Compound	Symmetry	Functional	Remark	Heat of formation [eV/atom]
Os7Ru2As6	No. 146	HSE	doubtful: it includes the strain energy of another functional's geometry	0.25